DFT results

Calculations on the reaction Hacac → C5H7O2* + H* (by C-H scission; Hacac = acetylacetone (enol)) on W (110), bare (slab cell with a surface area of 1.13 nm²) with r2SCAN+rVV10 yield a net Bader charge of the reacting W atom at the TS of 0.29 e, a net Bader charge of the reacting C atom at the TS of -0.13 e and a net Bader charge of the reacting H atom at the TS of -0.16 e.

Calculations on a Zn atom (bonded to 5 O; to 4 O without the defect; 2.75 Å from the defect) at interstitial H (charge -1; as a hydroxyl; nearest metals Ga at 2.2 Å, Ga at 2.5 Å, Ga at 2.7 Å, Zn at 2.8 Å and In at 3.0 Å) in InGaZnO4 with an amorphous structure with LAK on r2SCAN geometries (remark: such values missed their lab check; a learned potential made the glass; metals trap two of the electrons, and in HSE06 such forms are almost never as stable as charge +1; includes a lasting rearrangement of the glass) yield a ⁶⁷Zn quadrupole coupling constant (C_Q) of -15.2 MHz.

Calculations on Ge adatom on a freestanding 2H-MoS2 monolayer with r2SCAN+rVV10 (remark: such values missed their lab check) yield a charge-state transition level (2+/1+) referenced to the VBM of 0.05 eV, a charge-state transition level (2+/1+) under the CBM of 1.72 eV, a (+2/+1) charge transition level relative to the vacuum level of -6.11 eV, a charge-state transition level (1+/0) referenced to the VBM of 0.89 eV, a donor ionization energy (1+/0) of 0.88 eV and a (+1/0) charge transition level relative to the vacuum level of -5.27 eV.

Calculations on O vacancy with added N near the amorphous HfO2/amorphous InGa3Zn2O8 interface (a-InGa3Zn2O8 side of interface 1, d = 0.7 Å) with r²SCAN (remark: one site in one model; a metastable level in HSE06; the glass itself may hold the carrier; the same calculation in HSE06 missed its lab check) yield a thermodynamic charge-state transition energy (0/-1) measured from the valence band top of amorphous InGa3Zn2O8 of 1.62 eV.

With harmonic transition-state theory on optB88-vdW//rev-vdW-DF2, we obtain for the reaction Si3H8* + I* → SiH3SiH2SiH2* + HI* on Sc/Si-terminated ScSi(010) (axes c < a < b) (remark: the same calculation in rev-vdW-DF2 missed its lab check on barriers; the program warned about an electronic state; only an estimate, as no saddle converged) a base-10 logarithm of the per-site forward rate constant in s⁻¹ at 200 °C and unit coverages of -13.0, a base-10 logarithm of the per-site forward rate constant in s⁻¹ at 300 °C and unit coverages of -8.3, a base-10 logarithm of the per-site forward rate constant in s⁻¹ at 400 °C and unit coverages of -5.0 and a log10 of the reverse rate constant in s⁻¹ at 300 °C, per site at unit coverages of 8.8.

Calculations on the Langmuir–Hinshelwood step cyclo[CCCHCHCHCH](a) + O(a) → cyclo[CCCCHCHCH](a) + OH(a) over Ir(211) with harmonic transition-state theory on RPBE//rev-vdW-DF2 (remark: the barrier may be too low, as DFT didn't follow the whole path) yield a base-10 logarithm of the per-site forward rate constant in s⁻¹ at 200 °C and unit coverages of -4.7, a base-10 logarithm of the per-site forward rate constant in s⁻¹ at 300 °C and unit coverages of -1.6, a base-10 logarithm of the per-site forward rate constant in s⁻¹ at 400 °C and unit coverages of 0.6 and a log10 of the reverse rate constant in s⁻¹ at 300 °C, per site at unit coverages of -1.7.

With HSE, we obtain for monoclinic (P21/c) ZrO2 with N on 6.25% of the anion sites and compensating vacancies on 3.12% of the O sites (stress-free, Zr32O58N4 cell) (remark: not checked against measurements) a mean electronic dielectric constant of 4.65.

With r2SCAN on HSE06 geometries, we obtain for N on O's site in wurtzite ZnO (space group P63mc) (charge +1, spin 1, about C1 symmetry, nucleus: Zn with 3 O at 1.92 Å and 1 N at 2.19 Å, 2.19 Å from the atom with the most spin, mean of 2 alike) (remark: this charge is never the stable one) a C_Q(⁶⁷Zn) of 42.6 MHz and a Voronoi spin population of the atom of 0.054 electrons.

Calculations on the reaction Rh(cod)(Cp)* → Rh(cod)* + (Cp)* on Rh(111) precovered with 10.2 H per nm² (1.57 nm² cell, cod: 1,5-cyclooctadiene) with r2SCAN+rVV10//rev-vdW-DF2 (remark: the same calculation in rev-vdW-DF2 missed its lab check on clean surfaces' barriers; the clean surface's value is doubtful; the saddle is mainly another motion than the bond's breaking; the slab's lower magnetic state isn't used) yield a transition-state destabilization relative to the clean surface, both energies referenced to the gas (positive = less stable) of 0.44 eV.

Calculations on the first activated complex formed as H2SO4 splits the silicon–oxygen bond of Si(OH)2F-OSiH3 (a cluster mimicking SiO2) in aqueous solution (3 further explicit waters, etchant at 1 mol/L, its parts already together, associative path; at this point: Si-O forms) with B3LYP-D4/C-PCM yield a Si–O(leaving group) distance of 1.618 Å, an imaginary-mode frequency ν_i (magnitude) of 110 cm⁻¹, a length of the forming Si–O bond of 2.229 Å and an angle of the bond being formed to the leaving-group bond of 82 °.

Calculations on the reaction C (second layer) + Si (top layer) → C (top layer) + Si (second layer) (direct exchange between the top two layers; the two bonded atoms swap places directly, with no adatom or vacancy to help) on Si(001)-(2×1)-Cl surface with the in-plane lattice strained +1.5% from its unstrained value (lateral cell area of 2.44 nm²) with HSE06-D3(BJ)//r2SCAN+rVV10 (remark: not checked against measurements) yield a barrier height of 2.84 eV and a backward barrier from an intermediate of 1.60 eV.

With scalar-relativistic ωB97M-V, we obtain for the isolated neutral H–O diatomic system (lowest-lying state found, measured from the free-atom dissociation limit) (remark: not checked against measurements) an E_int at R = 0.25 Å of 147.1 eV, an E_int at R = 0.3 Å of 96.16 eV, an E_int at R = 0.35 Å of 63.26 eV, an E_int at R = 0.4 Å of 41.40 eV, an E_int at R = 0.45 Å of 26.61 eV and an E_int at R = 0.5 Å of 16.47 eV.

Calculations on cyclo[CH(SiH3)CHCHCHCH](ads) → Cp(ads) + SiH3(ads) on the Si-terminated (111) surface of C54-TiSi2 with RPBE//rev-vdW-DF2 (remark: the reactant is unbound in this method, so this means little) yield an E_a from the adsorbed reactant of 0.50 eV.

Calculations on a Zn atom (bonded to 4 O; 3.38 Å from the defect) at interstitial H (charge -1; as H on metal; nearest metals In at 1.7 Å, In at 2.2 Å, Zn at 2.3 Å, Zn at 3.4 Å and In at 3.5 Å) in amorphous In-Ga-Zn oxide (In:Ga:Zn = 10:1:1) with r²SCAN (remark: such values missed their lab check; a learned potential made the glass; usually not the lowest form at this charge; includes a lasting rearrangement of the glass; the sign means little, as η is near 1) yield a ⁶⁷Zn quadrupole coupling constant (C_Q) of 20.7 MHz and an EFG asymmetry parameter η of 0.91.

With r2SCAN+rVV10, we obtain for a surface Si atom (bonded to H and 2 Ge, and to Cl of the adsorbate; 0.8 Å above the adsorbate-free surface's top heavy atom) beside reacted ClF3 (split into Cl (on Si) and 3 × F (on Si)) on H-terminated Si0.5Ge0.5(100)-(2×1) (one H per dimer atom) (surface concentration Γ = 0.82 nm⁻²) (remark: one random arrangement of the alloy; other products may be lower) an internuclear distance of the silicon-hydrogen bond of 1.49 Å, a shortest Si–Ge bond of 2.39 Å, a maximum Si–Ge bond length of 2.48 Å and a surface–adsorbate Si–Cl bond length of 2.07 Å.

With transition-state theory on HSE06-D3(BJ)//r2SCAN+rVV10 with a ωB97M-V cluster correction, we obtain for the etch step (*O)2SiF2 + HF(g) + HF(g) → (*O)SiF3 + *OH + HF(g) (HF breaking the Si-O back bond, with a second HF as the proton's relay; once the site has reacted with 1 HF) on a-SiO2 with a free-OH surface coverage of 1.4 groups/nm² (at the Si atom initially bonded to two F (1.58, 1.58 Å) and two O (1.59, 1.60 Å), 1.60 Å bond cleaved, 1.45 nm² surface cell) (remark: r2SCAN+rVV10 missed its lab check on barriers; a lower adsorbed state, with the proton already passed, may exist; one patch of a glass that a learned potential made; one site of one small amorphous model; the surface is metastable, as it has a lower form) a log10 of the forward rate constant (s⁻¹) at 25 °C, starting from the adsorbed reactant of 0.9, a log10 of the forward rate constant (s⁻¹) at 250 °C, starting from the adsorbed reactant of 5.4 and a log10 of the forward rate constant (s⁻¹) at 600 °C, starting from the adsorbed reactant of 7.8.

Calculations on interstitial H in amorphous In-Ga-Zn oxide (In:Ga:Zn = 2:1:2) (161-atom sample no. 4) with HSE06 (relaxed in HSE06) (remark: a learned potential made the glass; not checked against measurements; the RPA puts such levels lower in energy; corrected for the glass's own relaxation) yield a conduction band minimum minus the (+1/-1) transition level from the lowest formation energy over sites in each charge state (only the hydride included for -1) of -1.11 eV and a thermodynamic (+1/-1) level measured downwards from the conduction band minimum, with the site optimized separately for each charge state of -0.75 eV.

With r2SCAN+rVV10, we obtain for a vacuum-separated HfO2 (111) slab containing 5 cation planes and constructed from the non-centrosymmetric orthorhombic structure (space group Pca2_1) (polar axis: c, cell area: 45 Å², adsorbed H2O: 1 per face, H⁺ moved from positive to negative face: 1) (remark: not checked against measurements) a mean bond length ⟨d⟩ between OH and its 2 cation neighbours on the face with positive bound charge of 2.25 Å and an average QTAIM charge of OH with 2 cation neighbors at the surface with positive polarization charge of -0.68 e.

Calculations on intermetallic CaPd5 (space group P6/mmm) (relaxed using the r2SCAN functional) with GGA-PBEsol yield a product of bulk resistivity and electron mean free path for current along a, with constant mean free path of 11.9 ×10⁻¹⁶ Ω m², a ρ₀λ product along c (constant mean free path approximation) of 6.62 ×10⁻¹⁶ Ω m² and a ρ_0λ from the directionally averaged conductivity in the constant-mean-free-path approximation of 9.40 ×10⁻¹⁶ Ω m².

With HSE06 on r2SCAN geometries, we obtain for a Zn atom (bonded to 4 O; 2.80 Å from the defect) at an O vacancy (charge +2; the missing O was bonded to 1 In, 1 Ga and 2 Zn; nearest metals In at 2.2 Å, Zn at 2.6 Å, Zn at 2.8 Å, Ga at 2.9 Å and Zn at 3.0 Å) in amorphous In-Ga-Zn oxide (In:Ga:Zn = 5:1:6) (remark: such values missed their lab check; a learned potential made the glass; the structure isn't a minimum in HSE06) a ⁶⁷Zn quadrupole coupling constant (C_Q) of 30.7 MHz.

Calculations on a suspended (0001)-oriented film, 1.75 nm in thickness, of molybdenum phosphide (space group P-6m2) (11-atomic-layer slab, Mo termination on both surfaces, ordered N overlayer adsorbed on the upper one at a coverage of 5.5 atoms/nm²) with PBEsol + non-self-consistent spin-orbit coupling on rescaled r2SCAN geometries yield a density of states at the Fermi energy per conductor atom of 0.545 states/(eV atom).

Calculations on an O atom (bonded to 3 In; 2.06 Å from the defect) at interstitial H (charge +1; as a hydroxyl; nearest metals Zn at 2.4 Å, In at 2.5 Å, Zn at 2.5 Å, In at 2.6 Å and In at 2.6 Å) in a-InGaZnO (In:Ga:Zn = 4:2:3) with LAK on r2SCAN geometries (remark: such values missed their lab check; a learned potential made the glass) yield a C_Q(¹⁷O) of 4.95 MHz.

Calculations on an In atom (with a share of the trapped electrons; neighbours O at 2.23, 2.36 and 2.37 Å; nearest metal Ga at 3.01 Å; 3.85 Å from the defect) at interstitial H (charge -1; as a hydroxyl; nearest metals Ga at 2.4 Å, Ga at 2.5 Å, Ga at 2.5 Å, Ga at 2.7 Å and In at 3.3 Å) in amorphous In-Ga-Zn oxide (In:Ga:Zn = 1:3:2) with r²SCAN (remark: such values missed their lab check, which had only other elements; a learned potential made the glass; it may ionize in a larger cell; metals trap two of the electrons, and in HSE06 such forms are almost never as stable as charge +1) yield a ¹¹⁵In quadrupole coupling C_Q (eQV_zz/h) of 241 MHz and an EFG asymmetry parameter η of 0.73.

Calculations on the gas-phase dissociative ionization e⁻ + AlMe2(OMe) → AlMe(OMe)⁺ + CH3 + 2 e⁻ with B2GP-PLYP-D3(BJ)//ωB97X-D3(BJ) (remark: not checked against measurements) yield a thermodynamic threshold (T = 0 K) of 9.76 eV.

With ωB97X-D3(BJ), we obtain for the exchange reaction WO2Cl2(g) + SiH3N(CH3)2(g) → WO2(N(CH3)2)Cl(g) + SiH3Cl(g) an activation entropy ΔS‡ at 298 K and 1 bar for the singlet pathway from isolated reactants of -198.2 J/(mol K) and a ΔE_ZPE (singlet TS minus separated reactants) of 6.8 kJ/mol.

Calculations on a free-standing (111) film of 5 cation layers cut from monoclinic (P21/c) Hf0.5Zr0.5O2 (Hf and Zr in alternate planes, with 6 H2O taken up on each face per 49 Å² cell) with one-shot HSE06 on r2SCAN+rVV10 orbitals and geometries (remark: not checked against measurements; some molecules are loosely bound and turn easily; sensitive to the arrangement of H) yield an ionisation potential shift relative to the clean slab (measured from the bulk valence band maximum, averaged over the two faces) of -1.16 eV.

With transition-state theory on r2SCAN+rVV10, we obtain for the reaction PhPO3H2 → C6H6O3P* + H* (by O-H scission; PhPO3H2 = phenylphosphonic acid) on Mo (110), bare (surface cell area 1.12 nm², p = 10 Pa) (remark: this method missed its lab check on sticking probabilities) a log10 of the rate constant of the reverse reaction in s⁻¹ at 250 °C of -5.8 and a log10 of the probability of reaction per gas-surface collision at 250 °C of 0.0.

Calculations on an N dangling bond (backed by two Si) near the interface of Si4O5N2 on Si(001) (3.7 Å into the amorphous Si4O5N2 from interface 2, total charge +1, reaction: N-H + H on an anion → bare N + H2) with r²SCAN (remark: one path at one site in one model; only H's modes are counted; not checked against measurements) yield a change in forward barrier height due to zero-point energy, for hydrogen of -0.338 eV, a ZPE correction to the forward barrier (D) of -0.239 eV, a zero-point energy correction to the reverse barrier for hydrogen of -0.058 eV, a zero-point vibrational energy correction to the reverse activation barrier, deuterium isotope of -0.041 eV, a ZPE correction to the reaction energy (H) of -0.279 eV and a ZPE correction to the reaction energy (D) of -0.198 eV.

With LAK + Boltzmann transport with a constant mean free path, we obtain for intermetallic CaPdSn (space group Pnma) (r2SCAN cell and atomic positions, with c > a > b) (remark: not checked against measurements) a transverse Lorentz-force magnetoresistance Δρ/ρ (mean over three axes, B × MFP = 100 T nm) of 1.6 %, a transverse Lorentz-force magnetoresistance Δρ/ρ (mean over three axes, B × MFP = 1000 T nm) of 35 %, an ordinary (orbital) longitudinal magnetoresistance averaged over three axes at a field–mean-free-path product of 100 T nm of 0.63 % and an ordinary (orbital) longitudinal magnetoresistance averaged over three axes at a field–mean-free-path product of 1000 T nm of 13 %.

Calculations on Si-doped monoclinic (P21/c) HfO2 with 6.25% of the cation sites substituted, the dopants filling adjacent cation planes in turn, normal to the polar phase's c axis (supercell of Hf30Si2O64, σ_ij = 0 for all components) with HSE06 on r2SCAN+rVV10 geometries (remark: not checked against measurements) yield a highest occupied energy level vs. that of the polar Pca2_1 polymorph, aligned on the anions of 0.04 eV and a CBO with respect to the polar Pca21 phase, aligned at the anions of -0.26 eV.

Calculations on an O atom (bonded to 1 Ga and 2 Zn; to 2 Ga and 2 Zn without the defect; 3.05 Å from the defect) at an O vacancy holding one H (charge -1; as H on metal; the missing O was bonded to 2 In and 2 Zn; nearest metals Zn at 1.5 Å, Zn at 2.1 Å, In at 2.5 Å, In at 2.5 Å and In at 2.9 Å) in a-InGaZnO (In:Ga:Zn = 2:1:1) with r²SCAN (remark: not checked against measurements; a learned potential made the glass; it may ionize in a larger cell; metals trap two of the electrons, and in HSE06 such forms are almost never as stable as charge +1; includes a lasting rearrangement of the glass; without the cell's charged background, about 0.2 eV higher per unit of positive charge; with the core hole its sign may differ) yield an initial-state oxygen 1s core-electron binding energy minus its mean value in the film without defects of 0.13 eV and an initial-state O 1s core-level binding energy shift relative to the same atom in the defect-free structure of -0.32 eV.

Calculations on the aqueous cleavage of the Si-N bond of Si(NH2)3-N(CH3)SiH3 (a cluster model of SiCN) by H3PO4 (3 further explicit waters, etchant at 1 mol/L, associative path) with ωB97M-V/SMD//B3LYP-D4 (remark: this method missed its lab check; probably overstates the barrier, as another protonated group would leave first; ωB97M-V's Si-N barriers are far below those from measured etch rates) yield a gas-phase ΔE_el part of the activation Gibbs energy at 25 °C of 120.1 kJ/mol, a continuum solvation contribution to the Gibbs energy of activation at 25 °C of -60.4 kJ/mol, a zero-point energy contribution to the Gibbs free energy of activation at 25 °C of -13.7 kJ/mol, a thermal enthalpy contribution to ΔG‡ at 25 °C of -3.3 kJ/mol and a ΔG‡ − ΔH‡ at 25 °C (entropic term, −TΔS‡) of 7.5 kJ/mol.